Computed values

The Mössbauer hyperfine parameters of 193Ir in tetragonal Mo-Mn-Ir compound MoMnIr$_{6}$ [P4/mmm, tetragonal] was studied in r2SCAN, where its mean isomer shift δ with respect to metallic iridium equals 0.49 mm/s.